Li3VO4 (trilithium vanadate) (space group #13) by r2SCAN meta-GGA => hole conductivity effective mass (directional harmonic mean) 1.420 mₑ
Cs2AuH5 (space group #107), ε_biax = -3% in the (001) plane, all other strains zero by MS2 => hole conductivity effective mass (directional harmonic mean) 1.346 mₑ, strain energy 4.318 meV/atom, half-trace of the in-plane stress tensor (compression negative) -0.873 GPa
SiH3BrClF (space group #62) by r2SCAN+rVV10 (remark: doubtful) => hole conductivity effective mass (directional harmonic mean) 3.245 mₑ
Ba3Mg4Zn2Sb6 (space group #157), ε_[11-20] = -2.4%, uniaxial by r2SCAN meta-GGA => hole conductivity effective mass (directional harmonic mean) 0.217 mₑ, strain energy 3.744 meV/atom, uniaxial stress σ (positive in tension) -1.584 GPa
B5NPAs3 (space group #44) by mBJ => hole conductivity effective mass (directional harmonic mean) 0.319 mₑ
Na2ScH5 (space group P4/mmm) by SCAN => hole conductivity effective mass (directional harmonic mean) 0.886 mₑ
Se2S (space group P1), -1.2% biaxial strain in the (001) plane by r2SCAN+D3(BJ) (remark: doubtful) => hole conductivity effective mass (directional harmonic mean) 1.401 mₑ
SbAs3Te6 (space group #11) by TM => hole conductivity effective mass (directional harmonic mean) 0.388 mₑ
CsPbF3 (caesium lead fluoride) (space group #161) by r2SCAN meta-GGA => hole conductivity effective mass (directional harmonic mean) 0.638 mₑ
ordered Mg0.4Zn0.6S0.4Se0.6 (space group #44), ε_biax = +2% in the (010) plane, all other strains zero by DFT (PBEsol) => hole conductivity effective mass (directional harmonic mean) 0.408 mₑ, strain energy 7.727 meV/atom, half-trace of the in-plane stress tensor (compression negative) 2.651 GPa
C2HI5 (space group #62), at 1.5 gigapascals by r2SCAN+D3(BJ) => hole conductivity effective mass (directional harmonic mean) 1.517 mₑ
MgMnSe2 (space group P-4m2), +1% biaxial strain in the (001) plane by HSE06 hybrid DFT => hole conductivity effective mass (directional harmonic mean) 0.414 mₑ, maximum local spin moment 4.495 Bohr magnetons
AlSiO3 (space group #162), ε_[1-100] = +1%, uniaxial by r2SCAN meta-GGA => hole conductivity effective mass (directional harmonic mean) 0.852 mₑ, strain energy 1.100 meV/atom, uniaxial stress σ (positive in tension) 3.265 GPa
Ca5Se2I6 (space group C2/m) by r2SCAN+rVV10 (remark: doubtful) => hole conductivity effective mass (directional harmonic mean) 2.008 mₑ
Ag2ZnGa2S5 (space group #8), biaxial ε∥ = -1.5%, (001) plane by r2SCAN meta-GGA => hole conductivity effective mass (directional harmonic mean) 0.801 mₑ, strain energy 2.714 meV/atom, half-trace of the in-plane stress tensor (compression negative) -1.342 GPa
In2O3 (diindium trioxide) (space group #36), biaxial ε∥ = +1.5%, (001) plane by DFT (PBEsol) (remark: doubtful) => hole conductivity effective mass (directional harmonic mean) 2.587 mₑ